DFT results

We ran HISS on Cl on O's site in amorphous In-Zn oxide (In:Zn = 2:1) (mean over sites) (remark: a learned potential made the glass; not checked against measurements) and found that its reaction energy for filling the oxygen vacancy with ½Cl₂ (charge state +2 → +1, Fermi level at the CBM, negative if favorable) is -1.90 eV.
We ran DD-PBE0 on N occupying the oxygen site in amorphous 3:2:1 In-Ga-Zn oxide (O site, defect-free cell: d(O–Ga) = 1.91 Å, d(O–In) = 2.17, 2.21 Å, d(O–Zn) = 2.24 Å) (remark: a learned potential made the glass; not checked against measurements, and a related check on crystals missed; one site in one model) and found that its reaction energy for filling the oxygen vacancy with ½N₂ (charge state 0 → -1, Fermi level at the CBM, negative if favorable) is -0.36 eV and its reaction energy for filling the oxygen vacancy with ½N₂ (charge state +2 → -1, Fermi level at the CBM, negative if favorable) is -0.26 eV.